An interstitial hydrogen atom (H_i) in InCuSrS3 [P21/m] was studied in r2SCAN with HSE06 band edges, where its ε(+1/0) − Ev equals 1.30 eV, its Ec − ε(+1/0) equals 0.37 eV, its ε(0/-1) − Ev equals 1.38 eV and its Ec − ε(0/-1) equals 0.28 eV. Within HSE06, the (0001) GaGeAsS surface [P3m1] (S termination above Ga, from the bulk band edges) is found to have a CBM depth below vacuum of 3.64 eV. Within r2SCAN with HSE06 band edges, antisite tellurium on the oxygen sublattice (Te_O) in AgLaOTe [P4/nmm] (remark: further charges may be stable) is found to have an unpaired-electron count n_unp at a net charge of +1 of 1, an unpaired-electron count n_unp at a net charge of 0 of 0.00 and an unpaired-electron count n_unp at a net charge of -2 of 0.00. Within r2SCAN+U, V3Ca2O8 [C2/m] is found to have a magnetic moment of 0.23 μ_B/atom. Within HSE06, the tungsten-vacancy pair (W_In–Va_In) in cubic indium oxide (remark: the host may rearrange around W_In–v_In(+3)) is found to have a net spin moment at charge +3 of 1 μB. The gallium-zinc pair (Ga_Al–Zn_Al) in alpha-alumina [R-3c] was studied in HSE06 (remark: some electrons of Ga_Al–Zn_Al(-3) may be the host's own; some electrons of Ga_Al(-2) may be the host's own), where its binding energy for Fermi energy at the conduction band edge (> 0 is attractive) equals -0.72 eV. Within r2SCAN+rVV10, the (001) SnCd2GeAs4 surface [I-4] (half a layer of CdGe termination above 2 As) is found to have an averaged surface energy E_surf of 0.87 J/m2 and a tensile surface stress averaged over both faces and all in-plane directions of 0.6 N/m. Within r2SCAN with HSE06 band edges, N on O's site in Y3IrO6 [R-3] (site 18f at 0.03 0.2 0.89) (remark: further charges may be stable) is found to have a PL FWHM (300 K, electron capture, initial charge 0) of 0.57 eV. Within r2SCAN, the (010) surface of U2W3Si4 [P21/c] (ending in UW over Si) is found to have a γ_surf of 2.07 J/m2. Iodine at the tellurium position (I_Te) in Bi3SbTe6 [R-3m] (position 3a, x/a = 0, y/b = 0, z/c = 0) was studied in DD-RSH-CAM, where its ε(+1/0) − Ev equals 0.55 eV and its Ec − ε(+1/0) equals 0.00 eV. Antisite lithium on the indium sublattice (Li_In) in InLi4AsO6 [C2] was studied in DD-RSH-CAM, where its ε(0/-1) − Ev equals 2.31 eV, its Ec − ε(0/-1) equals 4.42 eV, its ε(-1/-2) − Ev equals 2.66 eV and its Ec − ε(-1/-2) equals 4.07 eV. A vacant oxygen site (Va_O) in layered perovskite lanthanum dititanate [P21] (position 2a, x/a = 0.4, y/b = 0.76, z/c = 0.06) was studied in r2SCAN with HSE06 band edges (remark: further charges may be stable), where its ε(+2/+1) − Ev equals 3.83 eV, its Ec − ε(+2/+1) equals 0.65 eV, its ε(+1/0) − Ev equals 4.02 eV and its Ec − ε(+1/0) equals 0.46 eV.